crystal	symmetry	case	functional	result
(110)-oriented FeCo5 surface	P4/mmm	3.5 Å thick layer	PBEsol+DMFT	theoretical band gap Eg 0.00 eV
indium antimonide	Cmcm	Mn_In defect (site 1 of 2), 8.33% Mn doping	DFT (r2SCAN)	electronic DOS in a window of about ±0.4 eV centered on the Fermi energy 0.366 states/eV per atom; degree of spin polarisation around EF -0.68 %; M_tot per cell 4.67 μB; highest spin magnetic moment among all atomic sites 4.635 μB
(100)-oriented Hf2ZrCN2 surface	Immm	9.7 Å thick layer	r2SCAN+SOC	work function Φ 2.96 eV
(10-10)-oriented TaReSi surface	P-62m	11.8 Å thick layer	MS1	electronic DOS in a window of about ±0.2 eV centered on the Fermi energy 0.366 states/eV per atom
La2Y2Al3Ga	P-4m2	-	DFT (r2SCAN)	ΔHf -0.47 eV atom⁻¹
SnPtTe4	P-1	-	DFT-LDA	mean atomic volume 27.0 A^3/atom
BiSb3Se6	P21/m	S substituting for Se (site 4 of 6), 1 in 24	PET-OMAD-S (machine-learned potential)	substitution energy E_sub -0.03 eV
Ru2CoAl2	I4/mmm	(001) surface, 21.1 Å film	DFT (PBEsol)	mean nearest-neighbor separation 2.509 angstrom; distance between the top and bottom atomic planes of the slab 19.29 angstrom; minimum nearest-neighbour distance 2.469 angstrom
Sc8ZrN6	R-3	neutral Zr-on-Sc antisite (3-fold site), 30-atom cell, from the pure elements	DFT (r2SCAN)	defect formation energy 0.45 eV
(100)-oriented ZrAuCu surface	I4mm	8.5 Å thick layer	DFT (PBEsol)	specific surface energy 2.04 J/m^2
(100)-oriented Hf2CuGa2 surface	P4/mbm	12.7 Å thick layer	hybrid DFT (HSE06)	work function Φ 4.09 eV
Sn2S3Te	P3m1	-	r2SCAN+D3(BJ)	electronic DOS in a window of about ±0.4 eV centered on the Fermi energy 0.200 states/eV per atom